| crystal | system | functional | remark | band position (harmonic approximation) [cm^-1] |
|---|---|---|---|---|
| Q³ α-cristobalite SiO2(101) surface (4.9 SiOH nm⁻²) | band of the Si-O stretch of OH bonded to Hf and Si (mixed with the motion of the slab's own bonds; one mode per cell) at the reacting site before the step Hf-O-H* + SiCl4 → Hf-O-SiCl3* + HCl (earlier: HfCl4 binds at O-H and loses Cl as HCl, then H2O replaces the grafted group's Cl with OH, releasing HCl (three times)), simulation cell of 1.6 nm² | rev-vdW-DF2 | such values missed their lab check in r2SCAN+rVV10 | 835 |
| bare p(2x2) Si(100) slab with buckled Si–Si dimers | band of the antisymmetric Si-C stretch of CH3 bonded to Si (mixed with the rock of CH3 bonded to Si; one mode per cell) at the reacting site after the step SiMe3(NMe2) → SiMe3* + NMe2*, simulation cell of 1.2 nm² | PBEsol | the product may have lower forms | 667 |